Calculated properties

RS-DDH gives cristobalite-type boron arsenate (I-4) (+2.4% biaxial strain in the (110) plane, other dimensions held) a calculated minimum direct band gap of 8.597 eV.
PBEsol predicts that monoclinic ScNi2B2 (scandium nickel boride) (C2/c) (on the lattice of YNi2B2) has a resistivity ρ at 300 K of 63.4 uOhm cm.
AM05 gives Hf2RuZn (P4/mmm) a ΔHf of -0.47 eV atom⁻¹.
r2SCAN gives tetragonal intermetallic MgFePt2 (P4/mmm) (+0.5% biaxial strain in the (001) plane) a volume of 14.8 Å3/atom.
HSE06 gives trigonal Si2CGe (P3m1) (+2.4% biaxial strain in the (0001) plane, other dimensions held) a calculated bandgap of 0.00 eV.
optB88-vdW gives orthorhombic SnGe4Si (Imm2) (at 3 GPa) a volume of 24.4 Å3/atom.
PBEsol gives tetragonal intermetallic ScPt2Zn (I4/mmm) (-1.5% uniaxial strain along [100]) a density of states within about 0.2 eV of the Fermi energy of 0.292 states/eV per atom, an average Fermi velocity of 7.377 10⁵ m/s, a strain energy per atom of 1.516 meV atom⁻¹ and an axial stress under uniaxial loading (tensile positive) of -1.938 GPa.
HSE06 predicts that Ru3Zn (I4/mmm) has a bulk elastic modulus of 274 GPa.
HSE06 predicts that CdGaAlSSe3 (P1) (+1% biaxial strain in the (001) plane) has an a of 5.810 angstrom, a unit cell dimension b of 5.858 angstrom, a length of lattice vector c of 6.674 angstrom, a theoretical density of 4.410 g/cc, a mean NN distance of 2.376 angstrom and a shortest Cd nearest-neighbour distance of 2.574 angstrom.
PET-OMat-S (machine-learned potential) gives hexagonal molybdenum monoarsenide (P-6m2) a volume of 16.3 Å3/atom.
PET-MAD-S 1.6 (machine-learned potential) gives Ti6Si2C (P4/mmm) a bulk elastic modulus of 136 GPa.
r2SCAN+rVV10 gives orthorhombic intermetallic NbNiAl2 (Pmmn) (remark: doubtful: it includes the strain energy of another functional's geometry) a ΔHf of -0.40 eV atom⁻¹.
TASK gives monoclinic Rb2NaInI4 (rubidium sodium indium iodide) (P2/m) (-0.75% biaxial strain in the (100) plane) a calculated bandgap of 4.38 eV.
PBEsol gives HgSnCl6 (R-3) a calculated bandgap of 1.36 eV.
r2SCAN gives anti-rutile dititanium nitride (-3% biaxial strain in the (110) plane, other dimensions held) a wavenumber of the lowest-lying optical phonon at the Brillouin zone centre (negative if imaginary) of 53.71 cm-1.
r2SCAN gives CsKPdCl4 (Pmmm) (+3% biaxial strain in the (001) plane) a distance from Pd to its farthest first-shell neighbor of 2.325 angstrom and a lattice strain Δd/d0 of the (001) planes of -1.705 %.
HSE06 predicts that orthorhombic ordered Sn0.5Si0.5O2 (Cmmm) (+4.5% shear strain between [001] and [010]) has a calculated bandgap of 4.09 eV.
HSE06 predicts that rhombohedral ordered PbSnSe0.5Te1.5 (R-3m) (remark: doubtful: it includes the strain energy of another functional's geometry) has a ΔHf of -0.39 eV atom⁻¹.
PBEsol on HSE06 bands with spin–orbit coupling predicts that beta-beryllium oxide has a mean mobility of electrons over crystal directions at 300 K of 440.5 cm²/(V s), a μe in the basal plane at 300 K of 415.1 cm²/(V s) and a μe,∥c (300 K) of 491.2 cm²/(V s).
PBEsol predicts that monoclinic LuHOSe (P2_1/m) has a calculated minimum direct band gap of 2.633 eV.
PBEsol predicts that rhombohedral ordered In0.8Ga0.2As0.2Sb0.8 (R3m) has a ΔHf of -0.09 eV atom⁻¹.
PBEsol gives orthorhombic intermetallic Mg2InSc3Cu6 (Immm) a volume of 15.7 Å3/atom.
PBEsol predicts that Cd2Zn5STe6 (R3m) (remark: without LO-TO splitting) has an ω_max(Γ) of 304 cm-1.
HSE06 predicts that Hg2Zn3S5 (R3m) has a wavenumber of the lowest-lying optical phonon at the Brillouin zone centre (negative if imaginary) of 25.26 cm-1.
MS-PBEl predicts that hexagonal titanium monoselenide (P-6m2) has a calculated bandgap of 0.00 eV.
HSE06 predicts that Hg3Mn3Se4Te2 (P3m1) (remark: not the ground state) has a calculated bandgap of 0.00 eV.
r2SCAN predicts that tetragonal K2CdSiSe4 (I-42m) has a ΔHf of -1.04 eV atom⁻¹.
MACE-MPA-0 (machine-learned potential) gives cubic intermetallic ScReNi4 (F-43m) a ΔHf of -0.12 eV atom⁻¹.
r2SCAN predicts that tetragonal ZrPt5As (zirconium platinum arsenide) (P4/mmm) has a density of states within about 0.2 eV of the Fermi energy of 0.357 states/eV per atom.
PET-MAD-S 1.6 (machine-learned potential) predicts that hexagonal TiWCAs (P6_3mc) has a shear modulus (VRH average) of 110.8 GPa, an aggregate Young's modulus Y (VRH) of 280.9 GPa, an elastic constant C11 of 325.7 GPa, an elastic constant C12 of 119.3 GPa, an elastic constant C13 of 155.8 GPa and an elastic constant C33 of 299.3 GPa.
LDA gives hexagonal Mo2Nb3N5 (molybdenum niobium nitride) (P-6m2) (remark: doubtful: it includes the strain energy of another functional's geometry) a ΔHf of -1.22 eV atom⁻¹.
PBEsol gives RbZnP (P-6m2) a direction-averaged hole mass mh (harmonic mean) of 0.241 m₀, a shear modulus (VRH average) of 27.14 GPa, an aggregate Young's modulus Y (VRH) of 66.41 GPa, an elastic constant C11 of 112.9 GPa and an elastic constant C12 of 33.15 GPa.